Simulation summary

| formula | symmetry | system | theory | remark | result |
|---|---|---|---|---|---|
| cubic Mg-Ag-Au compound MgAg$_{2}$Au | Fm$\bar{3}$m | - | r2SCAN+rVV10 | - | average DOS within approximately ±0.2 eV of the Fermi level 0.283 states/eV per atom; average band velocity magnitude at E$_{F}$ 12.97 10⁵ m/s |
| tetragonal Pd-Pb compound PdPb$_{2}$ | I4/mcm | - | DFT-r2SCAN | - | average DOS within approximately ±0.2 eV of the Fermi level 0.482 states/eV per atom |
| WTiS$_{2}$Te$_{2}$ | - | two-dimensional crystal | DFT-r2SCAN | - | average DOS within approximately ±0.2 eV of the Fermi level 0.536 states/eV per atom |
| ScTaCO | P-6m2 | - | DFT-PBEsol | - | average DOS within approximately ±0.2 eV of the Fermi level 0.154 states/eV per atom |
| trigonal copper thiogallate | P3m1 | -1% biaxial strain in the (10-10) plane | DFT-r2SCAN | doubtful: the average over energy may be far from the value at the Fermi level itself, and can even change the other way | average DOS within approximately ±0.2 eV of the Fermi level 0.091 states/eV per atom |
| SbVSe4 | P-6m2 | on the lattice of SbVS4 | DFT (LDA) | - | average DOS within approximately ±0.2 eV of the Fermi level 0.659 states/eV per atom; spin polarization near the Fermi level -19.22 %; maximum site-projected spin moment 0.653 Bohr magnetons |
| orthorhombic ScBN$_{2}$ | Cmm2 | - | DFT (LDA) | - | average DOS within approximately ±0.2 eV of the Fermi level 0.241 states/eV per atom; average band velocity magnitude at E$_{F}$ 3.223 10⁵ m/s |
| tetragonal ordered Hf$_{0.5}$Ti$_{0.5}$N | P4/mmm | +3% biaxial strain in the (001) plane, other dimensions held | LAK | - | average DOS within approximately ±0.2 eV of the Fermi level 0.454 states/eV per atom; average band velocity magnitude at E$_{F}$ 6.818 10⁵ m/s; E(ε) − E(0) 37.36 meV per atom; mean biaxial stress (tension positive) 17.08 GPa |
| MgCuF4 | Cmmm | - | DFT-PBE | - | average DOS within approximately ±0.2 eV of the Fermi level 0.521 states/eV per atom; spin polarization near the Fermi level -100 %; maximum site-projected spin moment 0.754 Bohr magnetons |
| bct Sn | I4/mmm | - | DFT-r2SCAN | - | average DOS within approximately ±0.2 eV of the Fermi level 0.516 states/eV per atom; average band velocity magnitude at E$_{F}$ 16.09 10⁵ m/s; elastic stiffness constant C$_{11}$ 55.06 GPa; elastic stiffness constant C$_{12}$ 61.37 GPa; elastic stiffness constant C$_{13}$ 49.00 GPa; elastic stiffness constant C$_{33}$ 52.03 GPa |
| MoP | P-6m2 | +1% biaxial strain in the (10-10) plane | vdW-DF-cx | - | average DOS within approximately ±0.2 eV of the Fermi level 0.386 states/eV per atom; average band velocity magnitude at E$_{F}$ 6.237 10⁵ m/s; E(ε) − E(0) 4.034 meV per atom; mean biaxial stress (tension positive) 4.615 GPa |
| hexagonal TeSe | P6$_{3}$mc | - | revTPSS | - | average DOS within approximately ±0.2 eV of the Fermi level 0.356 states/eV per atom; average band velocity magnitude at E$_{F}$ 3.459 10⁵ m/s |
| ReSSe | R3m | - | r2SCAN+rVV10 | doubtful: it relaxed to a cell whose proportions differ from the given one's by over 8% | average DOS within approximately ±0.2 eV of the Fermi level 0.810 states/eV per atom; average band velocity magnitude at E$_{F}$ 1.945 10⁵ m/s; elastic stiffness constant C$_{11}$ 51.33 GPa; elastic stiffness constant C$_{12}$ 132.0 GPa; elastic stiffness constant C$_{13}$ 18.71 GPa; elastic stiffness constant C$_{33}$ 44.47 GPa |
| hexagonal tantalum monophosphide | P$\bar{6}$m2 | at 10 GPa | DFT-PBE | - | average DOS within approximately ±0.2 eV of the Fermi level 0.138 states/eV per atom |
| rhombohedral InBNSb | R3m | +1.5% uniaxial strain along [11-20] | DFT-PBEsol | - | average DOS within approximately ±0.2 eV of the Fermi level 0.125 states/eV per atom; E(ε) − E(0) 1.700 meV per atom; uniaxial normal stress (compression negative) 2.137 GPa |
| orthorhombic scandium tantalum boride (ScTaB$_{4}$) | Pmmm | - | DFT-PBE | - | average DOS within approximately ±0.2 eV of the Fermi level 0.112 states/eV per atom |
| B19 WIr | Pmma | +3.38% shear strain between [001] and [010] | LAK | - | average DOS within approximately ±0.2 eV of the Fermi level 0.577 states/eV per atom; average band velocity magnitude at E$_{F}$ 5.889 10⁵ m/s |
| NiSi2 | Fm-3m | - | PBEsol+SOC | - | average DOS within approximately ±0.2 eV of the Fermi level 0.297 states/eV per atom; average band velocity magnitude at E$_{F}$ 6.530 10⁵ m/s |
| rhombohedral Mn-Ni compound MnNi | R$\bar{3}$m | - | DFT-PBE | doubtful | average DOS within approximately ±0.2 eV of the Fermi level 1.634 states/eV per atom; average band velocity magnitude at E$_{F}$ 2.791 10⁵ m/s |
| hexagonal niobium monophosphide | P$\bar{6}$m2 | - | PW91 | - | average DOS within approximately ±0.2 eV of the Fermi level 0.277 states/eV per atom |
| TiRuO4 | Cmmm | +3% biaxial strain in the (100) plane | DFT-r2SCAN | - | average DOS within approximately ±0.2 eV of the Fermi level 0.433 states/eV per atom; spin polarization near the Fermi level -97.11 %; maximum site-projected spin moment 1.170 Bohr magnetons |
| tetragonal Mn-Fe-Co compound MnFeCo$_{2}$ | I$\bar{4}$m2 | on the lattice of MnFePt2 | DFT-PBEsol | - | average DOS within approximately ±0.2 eV of the Fermi level 1.569 states/eV per atom; average band velocity magnitude at E$_{F}$ 1.620 10⁵ m/s; spin polarization near the Fermi level -15.94 %; maximum site-projected spin moment 3.085 Bohr magnetons |
| rhombohedral ordered Ta$_{1.5}$Nb$_{1.5}$Sn | R32 | - | DFT (LDA) | - | average DOS within approximately ±0.2 eV of the Fermi level 1.301 states/eV per atom |
| Ta2AsP | Imm2 | -2% biaxial strain in the (001) plane | DFT-PBE | - | average DOS within approximately ±0.2 eV of the Fermi level 0.135 states/eV per atom; E(ε) − E(0) 15.19 meV per atom; mean biaxial stress (tension positive) -7.285 GPa |